Relaxed structures from a DFT study of the etch step (*O)2Si(OH)2 + HCl(g) + H2O(g) → (*O)2SiCl(OH) + H2O(g) + H2O(g) (HCl replacing OH, with H2O as the proton's relay) on α-quartz SiO2(0001) with 9.7 geminal silanols per nm²

They can include metastable forms and reference structures, such as a clean host or a free molecule. Learned potentials proposed many of the starting structures, and made any amorphous part.

A slab (ClH31O85Si35), relaxed in r2SCAN+rVV10 with the first 56 atoms held:
152
Lattice="12.8783 0 0 -6.4392 11.153 0 0 0 25" pbc="T T F"
O 4.898 0.035 6
H 0.004 0.703 6.009
O 0.299 1.628 6
H 8.283 2.296 6.009
O 8.578 3.221 6
H 3.683 3.89 6.009
O 3.978 4.815 6
H -0.916 5.483 6.009
O -0.621 6.408 6
H 7.363 7.076 6.009
O 7.658 8.001 6
H 2.764 8.669 6.009
O 3.058 9.595 6
H -1.836 10.263 6.009
H 6.634 0.006 6.192
H 2.035 1.599 6.192
H 10.314 3.192 6.192
H 5.714 4.786 6.192
H 1.115 6.379 6.192
H -3.484 7.972 6.192
H 4.794 9.565 6.192
O 7.541 0.274 6.441
O 2.942 1.867 6.441
O -1.658 3.46 6.441
O 6.621 5.053 6.441
O 2.022 6.647 6.441
O -2.578 8.24 6.441
O 5.701 9.833 6.441
Si 4.106 0.968 7.098
Si -0.493 2.562 7.098
Si 7.786 4.155 7.098
Si 3.187 5.748 7.098
Si -1.413 7.341 7.098
Si 6.866 8.935 7.098
Si 2.267 10.528 7.098
O 9.677 0.513 7.697
O 5.077 2.107 7.697
O 0.478 3.7 7.697
O 8.757 5.293 7.697
O 4.157 6.887 7.697
O -0.442 8.48 7.697
O -5.042 10.073 7.697
O -0.869 1.538 8.291
O 7.41 3.131 8.291
O 2.81 4.724 8.291
O -1.789 6.317 8.291
O 6.49 7.911 8.291
O 1.891 9.504 8.291
O -2.709 11.097 8.291
Si 10.744 0.739 8.89
Si 6.144 2.333 8.89
Si 1.545 3.926 8.89
Si -3.054 5.519 8.89
Si 5.225 7.113 8.89
Si 0.625 8.706 8.89
Si -3.974 10.299 8.89
O 6.587 0.91 9.502
O 2.023 2.508 9.483
O 10.306 4.101 9.485
O 5.698 5.692 9.479
O 1.097 7.28 9.465
O -3.502 8.879 9.486
O 4.783 10.473 9.482
O 10.07 1.575 10.096
O 5.464 3.17 10.093
O 0.868 4.76 10.098
O 9.148 6.35 10.095
O 4.544 7.946 10.093
O -0.052 9.537 10.101
O -4.644 11.138 10.098
Si 1.767 1.479 10.702
Si 10.037 3.069 10.699
Si 5.427 4.664 10.694
Si 0.825 6.26 10.686
Si -3.77 7.844 10.698
Si 4.508 9.441 10.695
Si -0.1 11.028 10.72
O 4.903 0.059 11.444
O 0.32 1.691 11.387
O 8.582 3.28 11.365
O 3.975 4.877 11.371
O -0.621 6.477 11.367
O 7.648 8.037 11.361
O 3.056 9.653 11.363
O 7.501 0.124 11.816
O 2.919 1.723 11.809
O -1.698 3.298 11.822
O 6.571 4.902 11.809
O 1.974 6.516 11.794
O -2.631 8.08 11.821
O 5.65 9.668 11.817
Si 4.18 1.022 12.529
Si -0.4 2.621 12.496
Si 7.865 4.214 12.474
Si 3.271 5.842 12.46
Si -1.328 7.408 12.489
Si 6.947 8.976 12.473
Si 2.357 10.592 12.481
O 9.873 0.529 12.982
O 5.249 2.112 13.048
O 0.661 3.723 13.011
O 8.932 5.31 12.986
O 4.346 6.928 12.965
O -0.263 8.5 13.006
O -4.849 10.067 12.964
O 3.644 0.244 13.847
O -0.844 1.78 13.801
O 7.415 3.379 13.776
O 2.803 5.032 13.783
O -1.766 6.543 13.782
O 6.51 8.148 13.793
O 1.918 9.751 13.786
Si 10.786 0.871 14.278
Si 6.212 2.443 14.318
Si 1.542 4.165 14.29
Si -3.015 5.64 14.27
Si 5.252 7.249 14.273
Si 0.664 8.862 14.29
Si -3.934 10.333 14.277
O -3.063 9.095 14.848
O 7.011 1.192 14.959
O -2.263 4.38 14.954
O 5.979 5.976 14.959
O 1.418 7.604 14.981
O 5.094 10.754 14.959
O 2.229 2.925 15.11
H 3.203 2.925 15.072
H 10.206 3.521 15.178
H -0.373 4.823 15.243
H 5.553 5.144 15.234
H 0.973 6.771 15.224
H -3.478 8.263 15.15
H 4.67 9.897 15.166
H -5.923 10.846 15.221
H 6.573 0.384 15.295
H 8.916 1.549 15.307
O 9.871 1.75 15.305
O 0.583 5.014 15.294
H 8.009 6.35 15.308
O 8.965 6.524 15.311
H 3.378 7.949 15.285
O 4.334 8.137 15.292
H -1.186 9.572 15.338
O -0.229 9.75 15.32
O 5.287 3.269 15.385
O -4.966 10.874 15.431
H 5.142 2.764 16.239
H 1.899 2.192 16.6
H 1.736 0.667 16.701
O 1.937 1.466 17.277
Cl 4.707 1.317 17.52
H 3.019 1.395 17.479

A slab (ClH31O85Si35), relaxed in r2SCAN+rVV10 with the first 56 atoms held:
152
Lattice="12.8783 0 0 -6.4392 11.153 0 0 0 25" pbc="T T F"
O 4.898 0.035 6
H 0.004 0.703 6.009
O 0.299 1.628 6
H 8.283 2.296 6.009
O 8.578 3.221 6
H 3.683 3.89 6.009
O 3.978 4.815 6
H -0.916 5.483 6.009
O -0.621 6.408 6
H 7.363 7.076 6.009
O 7.658 8.001 6
H 2.764 8.669 6.009
O 3.058 9.595 6
H -1.836 10.263 6.009
H 6.634 0.006 6.192
H 2.035 1.599 6.192
H 10.314 3.192 6.192
H 5.714 4.786 6.192
H 1.115 6.379 6.192
H -3.484 7.972 6.192
H 4.794 9.565 6.192
O 7.541 0.274 6.441
O 2.942 1.867 6.441
O -1.658 3.46 6.441
O 6.621 5.053 6.441
O 2.022 6.647 6.441
O -2.578 8.24 6.441
O 5.701 9.833 6.441
Si 4.106 0.968 7.098
Si -0.493 2.562 7.098
Si 7.786 4.155 7.098
Si 3.187 5.748 7.098
Si -1.413 7.341 7.098
Si 6.866 8.935 7.098
Si 2.267 10.528 7.098
O 9.677 0.513 7.697
O 5.077 2.107 7.697
O 0.478 3.7 7.697
O 8.757 5.293 7.697
O 4.157 6.887 7.697
O -0.442 8.48 7.697
O -5.042 10.073 7.697
O -0.869 1.538 8.291
O 7.41 3.131 8.291
O 2.81 4.724 8.291
O -1.789 6.317 8.291
O 6.49 7.911 8.291
O 1.891 9.504 8.291
O -2.709 11.097 8.291
Si 10.744 0.739 8.89
Si 6.144 2.333 8.89
Si 1.545 3.926 8.89
Si -3.054 5.519 8.89
Si 5.225 7.113 8.89
Si 0.625 8.706 8.89
Si -3.974 10.299 8.89
O 4.817 10.468 9.436
O 6.608 0.915 9.503
O 2.018 2.514 9.506
O 10.282 4.091 9.48
O 5.704 5.703 9.506
O 1.09 7.284 9.479
O -3.494 8.884 9.489
O 10.074 1.559 10.105
O 5.455 3.171 10.086
O 0.862 4.771 10.093
O 9.161 6.359 10.103
O 4.528 7.948 10.081
O -0.053 9.539 10.099
O -4.667 11.134 10.085
Si 4.503 9.453 10.648
Si 1.729 1.468 10.706
Si 10.018 3.06 10.695
Si 5.419 4.657 10.707
Si 0.83 6.264 10.704
Si -3.763 7.855 10.705
Si -0.118 11.031 10.71
O 3.037 9.726 11.257
O 4.863 0.07 11.376
O 0.268 1.682 11.363
O 8.555 3.237 11.355
O 3.967 4.87 11.378
O -0.604 6.494 11.414
O 7.653 8.064 11.367
O -1.724 3.316 11.815
O 6.554 4.854 11.843
O 1.988 6.522 11.802
O -2.627 8.1 11.833
O 5.613 9.676 11.796
O 7.443 0.107 11.857
O 2.851 1.67 11.852
Si 2.352 10.591 12.431
Si 4.145 0.972 12.514
Si -0.426 2.626 12.478
Si 7.845 4.141 12.491
Si 3.269 5.823 12.485
Si -1.336 7.42 12.523
Si 6.92 9.011 12.455
O -4.919 10.136 12.946
O 9.813 0.556 12.982
O 5.202 2.073 13.024
O 0.65 3.71 12.984
O 8.921 5.22 13.011
O 4.351 6.904 12.991
O -0.29 8.509 13.093
O 2.003 9.649 13.69
O 3.703 0.099 13.804
O -0.893 1.801 13.787
O 7.394 3.26 13.775
O 2.787 5.01 13.789
O -1.834 6.572 13.804
O 6.491 8.202 13.783
Si 10.737 0.898 14.271
Si 6.058 2.523 14.32
Si 1.556 4.085 14.28
Si -3.07 5.654 14.294
Si 5.259 7.281 14.283
Si 0.763 8.807 14.292
Si -4.076 10.485 14.282
O 2.313 2.867 15.01
O 6.025 6.051 14.996
O 1.439 7.526 14.99
O 5.023 10.796 14.981
O -2.316 4.448 15.063
H -3.918 8.257 15.073
O -3.591 9.185 15.127
O 1.477 0.324 15.222
H 1.917 2.001 15.239
O 5.177 3.581 15.19
H 10.179 3.565 15.232
H 5.6 5.179 15.173
H 7.886 6.333 15.245
O 8.836 6.569 15.24
H 1.018 6.652 15.151
H 4.625 9.922 15.169
H 0.529 0.109 15.286
O 6.562 1.291 15.261
O 9.846 1.817 15.294
H -0.337 4.791 15.284
O 0.616 4.99 15.27
H 3.388 7.931 15.322
O 4.331 8.168 15.295
H 0.053 10.702 15.259
H 8.9 1.629 15.371
H 4.262 3.311 15.394
O 0.048 9.733 15.43
H 5.977 1.242 16.094
H -2.644 9.331 16.434
H -1.081 9.447 16.531
O -1.91 9.488 17.098
H -1.958 10.549 17.325
Cl 4.554 1.117 17.389
